At the LAK on r2SCAN geometries level, a Ga atom (bonded to 5 O; 3.86 Å from the defect) at interstitial H (charge +1; as a hydroxyl; nearest metals Ga at 2.5 Å, Ga at 2.5 Å, In at 2.7 Å, In at 2.7 Å and In at 3.0 Å) in amorphous phase of InGaZnO4 (3 K/ps quench) (remark: such values missed their lab check; a learned potential made the glass) shows a ⁷¹Ga quadrupole coupling C_Q (eQV_zz/h) of -20.2 MHz. At the LAK on r2SCAN geometries level, a Ga atom (neighbours O at 1.79, 1.85, 1.94 and 2.07 Å; nearest metal Ga at 3.01 Å; 2.43 Å from the defect) at an O vacancy (charge +2; the missing O was bonded to 3 Ga; nearest metals Ga at 2.4 Å, Ga at 2.5 Å, Ga at 2.6 Å, Ga at 3.5 Å and Ga at 3.5 Å) in a-Ga2O3 (remark: such values missed their lab check; a learned potential made the glass; includes a lasting rearrangement of the glass) shows a ⁷¹Ga quadrupole coupling C_Q (eQV_zz/h) of 53.4 MHz and a quadrupolar asymmetry parameter η_Q of 0.61. According to LAK on r2SCAN geometries, a Ga atom (bonded to 4 O at 1.79 to 1.86 Å) (the higher in coupling of 2 such) in amorphous In-Ga-Zn oxide (In:Ga:Zn = 1:3:2) (defect-free, quenched sample 1) (remark: such values missed their lab check; a learned potential made the glass) has a ⁷¹Ga quadrupole coupling C_Q (eQV_zz/h) of 16.4 MHz. At the HSE06 on r2SCAN geometries level, a Ga atom (bonded to 4 O; 3.47 Å from the defect) at interstitial H (charge +1; as a hydroxyl; nearest metals Ga at 2.4 Å, Zn at 2.7 Å, In at 2.7 Å, Ga at 2.8 Å and In at 3.0 Å) in amorphous 1:2:1 indium-gallium-zinc oxide (remark: such values missed their lab check; a learned potential made the glass) shows a ⁷¹Ga quadrupole coupling C_Q (eQV_zz/h) of 11.6 MHz. At the HSE06 on r2SCAN geometries level, a Ga atom (bonded to 5 O; 2.35 Å from the defect) at interstitial H (charge -1; as a hydroxyl; nearest metals Zn at 2.1 Å, Zn at 2.3 Å, Ga at 2.3 Å, In at 2.7 Å and In at 3.0 Å) in amorphous 2:1:1 indium-gallium-zinc oxide (remark: such values missed their lab check; a learned potential made the glass; it may ionize in a larger cell; metals trap two of the electrons, and in HSE06 such forms are almost never as stable as charge +1; the sign means little, as η is near 1) shows a ⁷¹Ga quadrupole coupling C_Q (eQV_zz/h) of -10.7 MHz.